Task: estimate the PBEsol (partly with r2SCAN force constants) + T-matrix and Boltzmann transport result for In-site P (PIn) in ZnInGaO₄ (R3m) (ordered model, charge +2, no free-carrier scattering, 1e20 defects/cm³) (remark: the same calculation in r2SCAN missed its lab check on dopants that give free carriers; the defect's scattering is probably a little low; the real, disordered material conducts heat much less well).
Answer: average inverse phonon lifetime due to defects at 0.5 THz 0.044 ns⁻¹, average inverse phonon lifetime due to defects at 1 THz 0.73 ns⁻¹, average inverse phonon lifetime due to defects at 1.5 THz 3.8 ns⁻¹ and average inverse phonon lifetime due to defects at 2 THz 16 ns⁻¹

Q: What does r2SCAN + T-matrix and Boltzmann transport give for La on C's site in 4H-SiC (P63mc) (4H polytype, hexagonal (h) C site, charge +2, 1 unpaired electron, La relaxed off the site, no free-carrier scattering, 1e20 defects/cm³) (remark: this method missed its lab check on dopants that give free carriers; the defect's scattering is probably a little low; leaves out scattering by the defect's spin or reorientation)?
A: The average inverse phonon lifetime due to defects at 2 THz is 4.2 ns⁻¹, the average inverse phonon lifetime due to defects at 3 THz is 350 ns⁻¹, the average inverse phonon lifetime due to defects at 4 THz is 320 ns⁻¹, the average inverse phonon lifetime due to defects at 6 THz is 77 ns⁻¹, the average inverse phonon lifetime due to defects at 8 THz is 190 ns⁻¹ and the average inverse phonon lifetime due to defects at 12 THz is 200 ns⁻¹.